Computed values

The reaction AsH3(g) → AsH2* + H* (dissociative adsorption; AsH2 goes to the Si atom and H to the C atom) at the two atoms of one dimer (bare Si and bare C) on clean (001) surface of silicon with 2×1 periodicity (slab model with a 2.36 nm² lateral cell) was studied in transition-state theory on rev-vdW-DF2//r2SCAN+rVV10 (remark: r2SCAN+rVV10 missed its lab check on barriers), where its log10 of the rate of crossing the barrier in s⁻¹ (from the gas at 1 Torr, per free site, 400 °C) equals 2.3, its log10 of the rate of crossing the barrier in s⁻¹ (from the gas at 1 Torr, per free site, 600 °C) equals 2.4, its log10 of the rate of crossing the barrier in s⁻¹ (from the gas at 1 Torr, per free site, 800 °C) equals 2.6, its log10 of the rate of crossing the barrier in s⁻¹ (from the gas at 1 Torr, per free site, 1000 °C) equals 2.7, its log10 of the rate constant of crossing the barrier in s⁻¹ (from the adsorbed state, 400 °C) equals 8.9 and its log10 of the rate constant of crossing the barrier in s⁻¹ (from the adsorbed state, 600 °C) equals 9.7.